First-principles data

| Compound | Symmetry | Method | ΔH_f [eV per atom] | lab value |
|---|---|---|---|---|
| niter (potassium nitrate) | - | r2SCAN | -1.06 | formation enthalpy -492.7 kJ/mol (niter, 298.15 K) |
| RbU(SO4)2 | P63/mmc | r2SCAN+U | -2.22 | - |
| Sr8Ge3N4 | Cc | r2SCAN+rVV10 | -0.80 | - |
| ScPtSi2 | Cmcm | r2SCAN | -0.90 | - |